Simulation summary

When In₅P₃Bi₂ (I4̄m2) is calculated with r²SCAN, the second-order elastic constant C44 is 27.73 GPa, the ν (Hill average) is 0.303, the longitudinal acoustic velocity (polycrystalline average) is 3.743 km/s, the polycrystalline shear wave velocity is 1.989 km/s and the elastic Debye temperature θD is 212.1 K.

When ordered W₀.₂₅Mo₀.₇₅N (P6̄m2) is calculated with PET-MAD-S 1.6 (machine-learned potential), the lowest q = 0 optical phonon frequency ν_opt (minus sign if imaginary) is 97.15 cm-1.

We ran rigid-ion Morse (force field) on layered perovskite Sr₂TiO₄ (-1.5% (100) biaxial strain) and found that its E_strained − E_unstrained is 4.234 meV/atom and its average in-plane normal stress (+ tensile, − compressive) is -3.345 GPa.

When ordered ZnS₀.₅Se₀.₅ (P4̄m2) (-1% strain applied along the [100] axis) is calculated with Stillinger-Weber (force field), the E_strained − E_unstrained is 0.540 meV/atom and the uniaxial stress σ (positive in tension) is -0.843 GPa.

When SrCdNi₄O₈ (Imm2) is calculated with PBE+U, the formation energy from the elements is -1.21 eV per atom.

We ran GGA-PBEsol on ScYAl2O6 (R32) (at 1.5 GPa) and found that its relative change in volume ΔV/V0 is -0.723 %.

When Ti₄Ni₇Ge₆ (Im3̄m) is calculated with PET-OMat-S (machine-learned potential), the formation energy from the elements is -0.51 eV per atom.

When LiY3S3TeSe (P-6) is calculated with GGA-PBEsol, the formation energy from the elements is -1.38 eV per atom.

We ran LDA on PtNi₃ (Pmmm) (+1.6% strain applied along the [010] axis) and found that its near-Fermi-level density of states (DOS, window half-width ≈ 0.2 eV) is 1.684 states/eV per atom, its spin polarisation of the electronic states near the Fermi level is -63.71 % and its maximum site-projected spin moment is 0.665 Bohr magnetons.

When PbBaZr₂O₆ (P4/mmm) (-1% strain applied along the [100] axis) is calculated with r²SCAN, the unit cell dimension c is 8.382 angstrom, the calculated density is 7.101 g/cm³, the mean NN distance is 2.255 angstrom, the shortest Zr–X distance (X in the first shell) is 2.072 angstrom, the longest Zr–neighbour distance in the first coordination sphere is 2.117 angstrom and the average Poisson strain is 0.227 %.

When TiTaSiGe (Pmn2₁) is calculated with PET-OMat-S (machine-learned potential), the volume is 16.2 Å^3/atom.

When a sheet of Sc₂SeTe₂ (in-plane uniaxial ε = +3%, ⊥ shortest lattice translation, other dimensions kept constant) is calculated with optB88-vdW (remark: doubtful), the CBM effective mass is 0.60 m_e.

When HfZrO4 (Pmmm) is calculated with GGA-PBEsol, the volume is 12.5 Å^3/atom.

When Cd₃Mg₄S₄Se₃ (R3m) (biaxially strained by +2.4% in the (112̄0) plane, cell otherwise fixed) is calculated with GGA-PBEsol (remark: doubtful: the differences between the cells may be largely numerical noise or rounding), the mh* (harmonic average over directions) is 0.434 m_e.

When monoclinic WO₃ (P2₁/c) (biaxially strained by +2% in the (001) plane, cell otherwise fixed) is calculated with PET-OMat-S (machine-learned potential) (remark: doubtful), the E_strained − E_unstrained is 14.30 meV/atom and the average in-plane normal stress (+ tensile, − compressive) is 6.973 GPa.

We ran PBE+U on BaCr2P4O14 (P-1) and found that its total magnetic moment per atom is 0.29 Bohr magnetons per atom.

When TiCO₄ (Cmmm) is calculated with SCAN (remark: doubtful: it includes the strain energy of another functional's geometry), the formation energy from the elements is -1.14 eV per atom.

When KCoSe₂ (C2/c) is calculated with GGA-PBEsol (remark: not the ground state), the calculated density is 4.448 g/cm³, the mean NN distance is 2.518 angstrom, the lattice constant a is 6.964 angstrom, the b-axis lattice constant is 11.08 angstrom, the unit cell dimension c is 5.384 angstrom and the β (conventional cell) is 113.0 degrees.

We ran r2SCAN0 on Ge₆SiO₈ (P6₃mc) (fixed Sn₆SiO₈ cell) and found that its theoretical VBM–CBM gap is 4.95 eV.

When O3-KCrS₂ (collinear AFM, moments changing sign from one (101̄1) plane to the next) is calculated with r²SCAN, the calculated density is 3.168 g/cm³ and the mean NN distance is 2.616 angstrom.

We ran HSE on SrCaZr2O6 (P4/mmm) and found that its theoretical min. direct gap is 5.299 eV.

When ordered Ge₁.₅Si₁.₅N₄ (C2) (+1.5% (010) biaxial strain) is calculated with MACE-MPA-0 (machine-learned potential), the volume is 10.9 Å^3/atom.

We ran r²SCAN on HfZr₄TiN₆ (Cm) (-3.6% (100) biaxial strain) and found that its near-Fermi-level density of states (DOS, window half-width ≈ 0.4 eV) is 0.275 states/eV per atom, its E_strained − E_unstrained is 47.64 meV/atom and its average in-plane normal stress (+ tensile, − compressive) is -19.25 GPa.

When ordered MnSi₀.₂₅Ge₀.₇₅ (R3) is calculated with GGA-PBE, the lattice constant a is 6.685 angstrom, the unit cell dimension c is 8.090 angstrom, the calculated density is 7.410 g/cm³, the mean NN distance is 2.393 angstrom, the shortest Ge–X distance (X in the first shell) is 2.410 angstrom and the longest Ge–neighbour distance in the first coordination sphere is 2.940 angstrom.